First-principles data

compound; method; W_sep [J/m2]; shortest interfacial contact distance [Å]; interfacial dipole [eV]
Gd2Ti2O7 (110) deposited on GaAs (110); r²SCAN+rVV10; 0.519; 1.94; -1.62
P3m1 CuScS2(11-20) on I41/amd ZrSiO4(100); r²SCAN+rVV10; 0.758; 2.23; 0.617
Bi12SiO20 (110) deposited on B (11-20); r²SCAN+rVV10; 2.48; 1.42; -0.799
Ibam SiS2(100) on P63/mmc MoTe2(0001); r²SCAN+rVV10; 0.147; 3.75; -0.113